First-principles data

When LaAuSe2 in Pnnm (-4.5% biaxial strain in the (010) plane) is calculated with r2SCAN+SOC, the calculated E_g^dir is 1.423 eV. We ran SCAN0 on Ga2AlNP2 in I-4m2 (-3.6% biaxial strain in the (001) plane, other dimensions held) and found that its calculated band gap is 2.3 eV. When CsLuInF7 in Amm2 is calculated with SevenNet-0 (machine-learned potential) (remark: without LO-TO splitting), the ω_max(Γ) is 480 cm⁻¹. When D019 WCo₃ (-3% equibiaxial strain in (0001), other strain components zero) is calculated with DFT (LDA), the mean density of states in a window of roughly ±0.2 eV centred on E_F is 1.018 states/eV per atom and the max. atomic spin moment m_s is 0.001 μ_B.